Formula, Space group, Case, Theory, Remark, Result
H-free amorphous silicon oxycarbide with 9 at.% C (Si42C10O64 model), -, one HF molecule, PBE0-D3(BJ) on r2SCAN+rVV10 geometries, "not checked against measurements; the glass is a bond-switching model; for the intact gas, which may also react with the glass; in some cells a lower path may be missing, or one of the path's saddles is unconfirmed, so the barrier may be too low", "median permeation barrier over 5 cells (highest point on the lowest-barrier path through the glass, relative to the free gas) -0.09 eV; overall diffusion barrier along the optimal minimum-energy path (MEP) through the glass, referenced to the lowest-energy site (5-cell median) 0.36 eV"
(101) surface of α-cristobalite SiO2 with a single-silanol density of 4.9 nm⁻², -, "N atom (in C10H31N5Ta; bonded to 2 C and Ta; one of 4 alike) of reacted Ta(NMe2)5 (turned into C10H31N5Ta (with H from the slab, on O)), coverage 0.61 per nm²", r2SCAN ΔSCF on r2SCAN+rVV10 geometries, not checked against measurements; other products may be lower, "core-level N 1s binding-energy shift (relative to N bonded to 2 C and Ta in gaseous Ta(NMe2)5, the mean over its unlike such atoms) 0.35 eV; initial-state part of the N 1s shift (relative to N bonded to 2 C and Ta in gaseous Ta(NMe2)5, the mean over its unlike such atoms) 0.97 eV; final-state (screening) part of the N 1s shift (relative to N bonded to 2 C and Ta in gaseous Ta(NMe2)5, the mean over its unlike such atoms) -0.62 eV"
SiH3N(C(CH3)(NCH3))(CH3) adsorbed on Ni/Si-terminated NiSi(111), -, -, rev-vdW-DF2, "some starts fell apart, so it may be short-lived", carbon–carbon bond length in the adsorbate 1.52 Å; r(N–Si) within the adsorbate 1.86 Å; longest Si–H bond in the adsorbed species 1.63 Å
amorphous indium gallium zinc oxide with an atomic ratio of In:Ga:Zn = 4:2:3, -, metal atom (of those within 4 Å) whose 1s level changes most at interstitial H (charge +1), HSE06 ΔSCF on r2SCAN geometries, "not checked against measurements; a learned potential made the glass; without the cell's charged background, about 0.2 eV higher per unit of positive charge; some sites aren't minima in HSE06; some sites include a lasting rearrangement of the glass", In 3d ⟨ΔEb⟩ over 9 In sites (zero at the mean In binding energy of the film without defects) 0.16 eV; minimum In 3d core-level binding-energy shift over 9 In sites (relative to the In mean in the defect-free film) -0.43 eV; In 3d core-level binding energy shift relative to the In average in the defect-free film (maximum over 9 sites where the atom is In) 0.42 eV; In 3d BE shift vs. the defect-free film's In mean (average of the 5 sites with 5 O as bonded neighbors) 0.16 eV; In 3d BE shift vs. the defect-free film's In mean (average of the 3 sites with 6 O as bonded neighbors) 0.07 eV
substitutional aluminum at the Hf site in the 180° polarization domain wall lying on (110) in Pca2_1 Hf0.5Zr0.5O2, -, "with the tetragonal pattern reversed and the polar layers in register, cations ordered in planes that alternate along c, charge -1, defect at (0.5, 0.5, 0) of the non-polar parent's cell, one defect per 74 Å² of wall", PBEsol on r2SCAN+rVV10 geometries, "not checked against measurements; uncorrected for its images' field, which can attract the wall", "defect–wall interaction energy, with attraction counted as positive 0.145 eV; absolute value of the defect energy difference between the two domains 0.001 eV"
bare Cu(111), -, "reaction SiH2I2 → SiH2I* + I* at a full inhibitor layer of aniline (bound by aniline → C6H6N* + ½ H2; 5.4 per nm²), 1.48 nm² cell", r2SCAN+rVV10, "not checked against measurements; from a constrained structure, not a true saddle", saddle-point energy relative to the isolated reactants 3.00 eV; Ea from the adsorbed state 3.30 eV
amorphous indium gallium zinc oxide with an atomic ratio of In:Ga:Zn = 1:1:4, -, "O atom (bonded to 4 Zn; to 1 In and 3 Zn without the defect; 1.50 Å from the defect) at interstitial H (charge -1; as a hydroxyl; nearest metals Zn at 2.2 Å, Zn at 2.3 Å, In at 2.5 Å, Zn at 2.7 Å and Zn at 2.9 Å)", r2SCAN, "not checked against measurements; a learned potential made the glass; metals trap two of the electrons, and in HSE06 such forms are almost never as stable as charge +1; includes a lasting rearrangement of the glass; without the cell's charged background, about 0.2 eV higher per unit of positive charge; with the core hole its sign may differ", initial-state O 1s binding energy relative to the average for oxygen in the defect-free film -0.60 eV; initial-state ΔBE(O 1s) vs. the same atom without the defect -0.30 eV
the gas-phase ligand exchange SiH2I2 + AlCl3 → SiHClI2 + AlHCl2, -, -, ωB97M-V//ωB97X-D3(BJ), not checked against measurements, H(products) − H(reactants) at 298 K 55.7 kJ mol⁻¹; Gibbs free energy of reaction at 100 °C and 1 bar 51.3 kJ mol⁻¹; Gibbs free energy of reaction at 200 °C and 1 bar 50.2 kJ mol⁻¹; Gibbs free energy of reaction at 300 °C and 1 bar 49.0 kJ mol⁻¹; Gibbs free energy of reaction at 400 °C and 1 bar 47.8 kJ mol⁻¹
"Si(111) with a full layer of H, one on each top Si atom", -, "etch step (*Si)SiH2F + HF(g) → *SiH + SiH2F2(g) (HF breaking the last Si-Si back bond), 1.15 nm² cell", transition-state theory on r2SCAN+rVV10, this method missed its lab check on barriers, "log10 of the reaction rate per free site (s⁻¹) from the gas at 1 Torr and 25 °C -14.2; log10 of the reaction rate per free site (s⁻¹) from the gas at 1 Torr and 250 °C -7.0; log10 of the reaction rate per free site (s⁻¹) from the gas at 1 Torr and 600 °C -3.1; common logarithm of the elementary-step rate constant in s⁻¹ at 25 °C, referenced to the adsorbed state -9.5; common logarithm of the elementary-step rate constant in s⁻¹ at 250 °C, referenced to the adsorbed state -0.5; common logarithm of the elementary-step rate constant in s⁻¹ at 600 °C, referenced to the adsorbed state 4.2"
PrScO3 perovskite, -, "stress-free, space group Pnma, pseudocubic axes a ≤ b ≤ c, single domain at 0 K and fixed strain", LDA, not checked against measurements, large-signal permittivity along c over ±1 MV/cm 24.0; P_ind along c (E = 1 MV/cm) 2.04 μC/cm2; energy-storage density W at E = 1 MV/cm (E ∥ c) 1.02 J/cm³
beta-Ga2O3, C2/m, "N on O's site next to N on O's site, charge -1, spin 1/2, on the O site with 3 Ga at a mean 1.87 Å and the O site with 3 Ga at a mean 1.87 Å, about C2h symmetry, nucleus: O with 3 Ga at 1.83 to 1.97 Å, 2.95 Å from the atom with the most spin, mean of 4 alike", PBEsol on HSE06 geometries, this charge is never the stable one, "isotropic hyperfine parameter a for ¹⁷O -1.42 MHz; axial component of the ¹⁷O hyperfine tensor, (A∥ − A_iso)/2 -1.23 MHz; oxygen-17 quadrupole coupling constant (QCC) 5.00 MHz; N↑ − N↓ in the atom's Voronoi cell 0.006 electrons"
pristine Ru(0001), -, "intact adsorbed HfCp(NMe2)3, coverage 0.99 per nm²", r2SCAN on r2SCAN+rVV10 geometries, -, WF after adsorption 3.04 eV
gaseous Fe(C6H6), -, name: (benzene)iron, binary-encounter-Bethe (BEB) theory on Hartree-Fock orbitals with an ωB97M-V threshold, not checked against measurements; Hartree-Fock's electronic state may differ from DFT's; spin-contaminated, maximum total electron ionization cross section σ_max 17.2 Å²; electron impact energy at maximum σ_ion 74 eV
gaseous SiH2(NiPr2), -, name: (diisopropylamido)dihydridosilicon, ωB97X-D3(BJ), -, zero-point energy EZP 5.787 eV
rhodium monosilicide, No. 62, "(101) facet, outer planes as cut: Rh2/Si/Si/Si at depths of 0.0/0.2/0.7/1.8 Å, axes: 5.6 × 3.1 × 6.4 Å", optB88-vdW//rev-vdW-DF2, not checked against measurements, WF 4.78 eV
Nb4 cluster adsorbed on clean TiN(100), -, lowest heaped or upright form, r2SCAN+rVV10, -, smallest Nb-Nb separation within the cluster 2.53 Å; distance to the nearest surface N atom 2.11 Å; net Bader charge of the cluster 0.74 e; net spin magnetisation of the cluster by Hirshfeld partitioning 1.7 μB; cluster/support interaction energy with the isolated cluster kept at its adsorbed geometry (positive for attraction) 5.45 eV